Within PBE (216 sites), VV (q = 0) in 3C-SiC with 3 back Sn and strain components (+0.4%, −2%, −2%) is found to have a D of 1072 MHz, a transverse ZFS E of 9.17 MHz, an a_iso(¹³C) at C1 of 88.2 MHz and a ¹³C dipolar hyperfine coupling b at C1 of 18.8 MHz.